TiCpCl2 adsorbed on Si/Ti-terminated Ti5Si3(0001)
functional: rev-vdW-DF2
remark: the program warned about an electronic state; an adsorbate's ring lies on the surface, and has nearly left its metal
max. Ti-Cl bond length (adsorbate): 2.51 Å